compound & symmetry & case & theory & remark & result & experiment \\
\hline
LaTeF & P6_3/mmc & - & an optimally tuned hybrid (PBE-based, with a spin-orbit correction) & - & calculated band gap indirectness (E_dir − Eg) from the optimally tuned hybrid 0.00 eV & - \\
GaP grown in a hydrogen ambient (10^−1.5 bar, 800 °C, anion share 0.5) with Zn at a doping level of 10^18.3 cm⁻³ and given a post-growth anneal at 625 °C & - & - & HSE (33% exact exchange) defect energies in mass action & - & log10 p (cm^-3) 18.15; chemical-potential supersaturation -0.296 eV & - \\
YOBr & P4/nmm & - & DFT-HSE06 & - & calculated smallest direct band-gap energy Eg,dir 5.64 eV & - \\
ZnSe-based alloy (ZnTe fraction: 15%, dopant: Li, doping level: 10^18.2/cm³, growth temp.: 1000 °C, anion share: 0.9) & - & - & VASP (PBEsol with hybrid band edges) & - & thermal ionisation energy of the acceptor 0.0764 eV & - \\
YAlO3 & R-3c & - & r2SCAN+rVV10 & - & calculated smallest direct band-gap energy Eg,dir 5.69 eV & - \\
10 nm thick TiN with Mg-decorated Σ5(210) grain boundaries & - & - & DFT-PBE & - & energy of solution of a Cu atom 0.930 eV; migration barrier of copper 1.05 eV; excess energy per unit grain boundary area 1.49 J/m2 & - \\
CuBr, doped with 10^16 cm⁻³ Na, grown at 190 °C with anion share 0.74 & - & - & VASP (PBEsol with hybrid band edges) & - & log10 p (cm^-3) 15.19; thermal ionisation energy of the acceptor 0.238 eV; log₁₀(compensating charge density/cm⁻³) 19.2; log10 dopant solubility [cm^-3] 17.75; chemical-potential supersaturation -0.161 eV & - \\
PrNiP & P6_3/mmc & - & DFT-r2SCAN & - & ρ 6.88 g/cm3; energy above the convex hull of competing phases -57 meV per atom; D(EF) 0.53 per eV per atom & - \\
NaBiGe2Cl14 & P-31c & - & DFT-HSE06 & - & calculated bandgap energy 2.31 eV & - \\
MgCu4As2 & R-3m & - & DFT-r2SCAN & - & ρ 6.88 g/cm3; energy above the convex hull of competing phases 67 meV per atom; cohesive energy of the solid 3.42 eV/atom; D(EF) 0.21 per eV per atom & - \\
40 nm P-doped Si layer (1×10²¹ cm⁻³) on a substrate doped with B (1×10¹⁸ cm⁻³) after annealing at 1120 °C for 0.0012 s & - & - & VASP (r2SCAN) with the Fermi model & - & anneal-induced dopant drive-in 2.41 nm; Rsh 146 Ω/sq; junction abruptness 0.331 nm/decade; active dopant concentration at zero depth 23.0 10¹⁹ cm⁻³ & - \\
(2/3 CN + 1/3 Br)/3C-SiC(111) (Si face, ε = −3%) & - & - & our DFT code (LDA) & - & energy of grafting 0.0673 eV per site; ionisation potential 9.17 eV; electron affinity χ 8.09 eV & - \\
NiSi2 on Si, type B, Pt first, doped to 3 × 10²⁰ cm⁻³ & - & - & DFT-PBEsol & - & work of separation (WoS) 2.26 J/m2; Fermi-level penetration into the slab's own bands 0.00 eV & - \\
RbTl2F3(150) surface & C2/c & - & r2SCAN+rVV10 & perhaps lowered by a distortion & specific surface energy 0.22 J/m2 & - \\
BaZrPt2 & Pmmn & - & r2SCAN+rVV10 & - & ΔEf -0.85 eV/atom & - \\
NbMoO5Cl(012) surface & Pm & - & r2SCAN+rVV10 & - & semi-local DFT ionization potential (IP) 8.27 eV; χ (semilocal DFT) 6.12 eV & - \\
ZrWRu2P2 & P21/m & (11-1) surface & learned potential, on a structure that it relaxed and DFT didn't & - & N adsorption energy from a machine-learned potential (geometry optimized with that potential, not DFT) -1.72 eV & - \\
NaY2Ru & Fm-3m & (100) surface, another cut & r2SCAN+rVV10 & - & specific surface energy 1.08 J/m2 & - \\
ZrIrAl5 & P4/mmm & - & DFT-r2SCAN & - & ρ 5.84 g/cm3; energy above the convex hull of competing phases 20 meV per atom; cohesive energy of the solid 5.09 eV/atom; D(EF) 0.31 per eV per atom & - \\
LiP & P2_1/c & - & DFT-r2SCAN & - & magnetic moment 0.00 μB per atom & - \\
DyFeSi & P4/nmm & - & DFT-r2SCAN & 4f moments left out & magnetic moment 0.00 μB per atom & saturation moment per atom 1.73 μB (PbFCl type) \\
Cu: the Cu(100) surface with 1 O and 1 H added, structure 2df38b & - & - & our DFT code (PBEsol) & - & total energy change from the initial state -0.68 eV & - \\
double perovskite Sr2AlNbO6 & - & - & DD-r2SCANH with spin-orbit coupling & - & energy by which the lowest direct gap exceeds the band gap with the DD-r2SCANH functional 0.00 eV & - \\
Li2PdCl6 & C2/m & - & vdW-DF-cx & - & calculated bandgap energy 0.91 eV & - \\